zinc-blende Si₀.₅Ge₀.₅ (space group F-43m), under biaxial strain of -1% in the (001) plane by DFT-PBEsol -> density 3.989 g/cm³, mean distance to the nearest neighbour 2.388 Å, shortest distance from Ge to its first shell of neighbours 2.388 Å, longest distance from Ge to its first shell of neighbours 2.388 Å, strain normal to the (001) plane 0.756 %
CuSb₂Sn (space group R3m) by DFT (LDA) -> density 6.284 g/cm³, mean distance to the nearest neighbour 2.582 Å, lattice constant a 4.241 Å, lattice constant c 21.67 Å, mean distance from the Cu site to its 4 nearest neighbours 2.508 Å
Ba₃Bi₂O₉Sr (space group P-3m1) by DFT-PBEsol -> density 7.119 g/cm³, mean distance to the nearest neighbour 2.275 Å, lattice constant a 6.109 Å, lattice constant c 7.662 Å, mean distance from the Bi site to its 6 nearest neighbours 2.105 Å
VSnO4 (space group Pnc2) by DFT-r2SCAN -> density 5.958 g/cm³, mean distance to the nearest neighbour 1.901 Å, lattice constant a 4.980 Å, lattice constant b 4.617 Å, lattice constant c 5.663 Å, mean distance from the V site to its 4 nearest neighbours 1.881 Å
AuInO₂ (space group P3m1) by DFT-PBEsol -> density 8.652 g/cm³, mean distance to the nearest neighbour 2.149 Å, lattice constant a 3.642 Å, lattice constant c 5.743 Å, mean distance from the In site to its 4 nearest neighbours 2.149 Å
PtS₄Sn (space group P2/m) by PBE+D3(BJ) -> density 6.095 g/cm³, mean distance to the nearest neighbour 2.430 Å, lattice constant a 5.300 Å, lattice constant b 3.632 Å, lattice constant c 6.257 Å, β of the conventional cell 90.77 °
AlHf₂LiO₆ (space group Pmm2) by DFT-PBE -> density 6.263 g/cm³, mean distance to the nearest neighbour 1.974 Å, lattice constant a 3.451 Å, lattice constant b 9.292 Å, lattice constant c 4.025 Å, mean distance from the Hf site to its 5 nearest neighbours 2.027 Å
zinc tin nitride (space group P-6m2) by r2SCAN+D3(BJ) -> density 6.053 g/cm³, mean distance to the nearest neighbour 1.978 Å, lattice constant a 3.426 Å, lattice constant c 5.724 Å, mean distance from the Sn site to its 3 nearest neighbours 1.978 Å
copper(I) oxide (space group Pn-3m), under biaxial strain of -1.5% in the (001) plane by DFT-PBEsol -> density 6.295 g/cm³, mean distance to the nearest neighbour 1.831 Å, shortest distance from O to its first shell of neighbours 1.831 Å, longest distance from O to its first shell of neighbours 1.831 Å, strain normal to the (001) plane 2.652 % [observed: unstrained Cu2O (Pn-3m): density = 6.1 g/cm³]
NiO₆Sr₂Te (space group P4/mcc) by DFT-PBE (remark: not the ground state) -> density 5.869 g/cm³, mean distance to the nearest neighbour 2.110 Å, lattice constant a 5.633 Å, lattice constant c 8.160 Å [observed: NiO6Sr2Te (monoclinic distorted perovskite, C2/m): density = 6.15 g/cm³ (X-ray density, X-ray diffraction)]
HfP₆Sr (space group Cm) by DFT-PBE -> density 4.645 g/cm³, mean distance to the nearest neighbour 2.353 Å, lattice constant a 9.147 Å, lattice constant b 7.574 Å, lattice constant c 4.950 Å, β of the conventional cell 109.6 °
nickel monosulfide (space group Fm-3m) by DFT-PBE -> density 5.660 g/cm³, mean distance to the nearest neighbour 2.370 Å, lattice constant a 4.740 Å, mean distance from the S site to its 6 nearest neighbours 2.370 Å [observed: NiS (millerite, R3m): density = 5.5 g/cm³ (given as specific gravity)]
PdB3P3 (space group Amm2) by DFT-PBE -> density 3.363 g/cm³, mean distance to the nearest neighbour 1.838 Å, lattice constant a 4.128 Å, lattice constant b 9.740 Å, lattice constant c 5.693 Å, mean distance from the Pd site to its 4 nearest neighbours 2.307 Å
Cu₇Ga (space group P2/m) by DFT-PBE -> density 8.611 g/cm³, mean distance to the nearest neighbour 2.573 Å, lattice constant a 4.469 Å, lattice constant b 2.616 Å, lattice constant c 8.627 Å, β of the conventional cell 100.4 °
AlGaN₃Y (space group Imm2) by DFT-PBE -> density 5.630 g/cm³, mean distance to the nearest neighbour 2.101 Å, lattice constant a 3.104 Å, lattice constant b 4.635 Å, lattice constant c 9.336 Å, mean distance from the Ga site to its 6 nearest neighbours 2.231 Å
BeSe₃Zn₂ (space group Immm) by DFT-PBEsol -> density 6.105 g/cm³, mean distance to the nearest neighbour 2.527 Å, lattice constant a 3.607 Å, lattice constant b 5.171 Å, lattice constant c 10.99 Å, mean distance from the Be site to its 6 nearest neighbours 2.507 Å
Al₃GaIn₂P₆ (space group P3m1) by DFT-PBE -> density 3.462 g/cm³, mean distance to the nearest neighbour 2.414 Å, lattice constant a 3.987 Å, lattice constant c 19.73 Å, mean distance from the P site to its 4 nearest neighbours 2.451 Å
Al₂InN₅Y₂ (space group R3m) by DFT-PBEsol -> density 5.975 g/cm³, mean distance to the nearest neighbour 2.235 Å, lattice constant a 3.207 Å, lattice constant c 39.01 Å, mean distance from the Y site to its 6 nearest neighbours 2.343 Å
CdZnSe2 (space group P3m1) by DFT-r2SCAN -> density 5.406 g/cm³, mean distance to the nearest neighbour 2.508 Å, lattice constant a 4.157 Å, lattice constant c 6.892 Å, mean distance from the Se site to its 4 nearest neighbours 2.562 Å
IrRu₂ (space group P-3m1) by DFT-PBE -> density 15.55 g/cm³, mean distance to the nearest neighbour 2.670 Å, lattice constant a 2.705 Å, lattice constant c 6.647 Å, mean distance from the Ir site to its 12 nearest neighbours 2.723 Å
Ge₂PbSi (space group Pmm2) by DFT-PBEsol -> density 6.079 g/cm³, mean distance to the nearest neighbour 2.514 Å, lattice constant a 4.145 Å, lattice constant b 4.188 Å, lattice constant c 5.989 Å, mean distance from the Pb site to its 4 nearest neighbours 2.658 Å
Ba2ZrTiO6 (space group Fm-3m) by DFT-PBEsol -> density 6.264 g/cm³, mean distance to the nearest neighbour 2.170 Å, lattice constant a 8.146 Å, mean distance from the Ba site to its 8 nearest neighbours 2.881 Å
Al3PAsSb (space group Cm) by DFT-PBEsol -> density 3.577 g/cm³, mean distance to the nearest neighbour 2.435 Å, lattice constant a 13.51 Å, lattice constant b 4.075 Å, lattice constant c 5.754 Å, β of the conventional cell 115.2 °
tantalum hemicarbide (space group P-31m) by DFT-PBE -> density 14.82 g/cm³, mean distance to the nearest neighbour 2.187 Å, lattice constant a 5.423 Å, lattice constant c 4.933 Å, mean distance from the Ta site to its 3 nearest neighbours 2.190 Å [observed: Ta2C (P-3m1): density = 15.2 g/cm³]
CdCu3O4 (space group Pm-3m) by DFT-PBEsol -> density 7.402 g/cm³, mean distance to the nearest neighbour 2.175 Å, lattice constant a 4.350 Å, mean distance from the Cu site to its 6 nearest neighbours 2.175 Å
Ba2Si3 (space group Imm2) by DFT-PBEsol -> density 4.033 g/cm³, mean distance to the nearest neighbour 2.744 Å, lattice constant a 3.937 Å, lattice constant b 9.282 Å, lattice constant c 8.089 Å, mean distance from the Si site to its first shell of neighbours 2.350 Å
NSn₂Te (space group Pmm2) by DFT-PBE -> density 6.600 g/cm³, mean distance to the nearest neighbour 2.582 Å, lattice constant a 3.140 Å, lattice constant b 3.246 Å, lattice constant c 9.355 Å, mean distance from the Sn site to its first shell of neighbours 2.457 Å
Ba₃O₉SnTi₂ (space group P4/mmm) by DFT-r2SCAN -> density 6.441 g/cm³, mean distance to the nearest neighbour 2.166 Å, lattice constant a 4.050 Å, lattice constant c 12.11 Å, mean distance from the Sn site to its 6 nearest neighbours 2.053 Å
CdZn2Ga2O6 (space group R3m) by DFT-PBE -> density 5.926 g/cm³, mean distance to the nearest neighbour 1.997 Å, lattice constant a 3.270 Å, lattice constant c 43.44 Å, mean distance from the Ga site to its first shell of neighbours 2.034 Å
ordered Sn₀.₇₅Si₀.₂₅Se₂ (space group Pmmm) by DFT-PBE -> density 5.166 g/cm³, mean distance to the nearest neighbour 2.627 Å, lattice constant a 3.919 Å, lattice constant b 9.079 Å, lattice constant c 9.179 Å, mean distance from the Se site to its first shell of neighbours 2.734 Å
Ba₄NaOSb₃ (space group I4/mcm) by DFT-PBE -> density 4.940 g/cm³, mean distance to the nearest neighbour 2.869 Å, lattice constant a 8.688 Å, lattice constant c 16.99 Å, mean distance from the Na site to its 4 nearest neighbours 3.463 Å
AlB₃N₂Sb₂ (space group Pmm2) by DFT-PBEsol -> density 5.142 g/cm³, mean distance to the nearest neighbour 1.852 Å, lattice constant a 2.769 Å, lattice constant b 2.907 Å, lattice constant c 13.28 Å, mean distance from the B site to its 2 nearest neighbours 1.564 Å